We ran r2SCAN with spin–orbit coupling on electrons in rhombohedral Bi2Ge3Te6 [R-3m, rhombohedral] (remark: The undoped crystal's own electrons and holes change the coefficient by 10 μV/K or more up to 10¹⁹ per cm³ at 300 K, up to 10¹⁹ at 600 K and up to 10²⁰ at 900 K, and the second set's often at heavier doping and lower temperature too. Those values, of which some even have their sign reversed, hang on the gap, and on giving electrons and holes the same relaxation time. r2SCAN usually makes a gap too narrow. HSE06 gives these bands a gap of 0.19 eV) and found that its highest power factor normalised by the relaxation time at room temperature is 22 ×10¹⁰ W/(m K² s), its highest power factor normalised by the relaxation time at 600 K is 52 ×10¹⁰ W/(m K² s) and its highest power factor normalised by the relaxation time at 900 K is 67 ×10¹⁰ W/(m K² s).